Simulation summary

1. CH₃CH(CH₃)OH adsorbed on a (0001) ruthenium surface already carrying 2.5 acetylacetonate groups per square nanometer, 1.59 nm² cell, acac: acetylacetonate: rev-vdW-DF2 closest O(ads)–Ru(surf) contact 2.19 angstrom, C-C bond length of the adsorbed species 1.52 angstrom, d(C–O) in the adsorbate 1.45 angstrom